First-principles data

Q: What does r2SCAN meta-GGA give for MgNi₃Si₂ (No. 191)?
A: The shear modulus is 83 GPa and the Young's modulus is 212 GPa.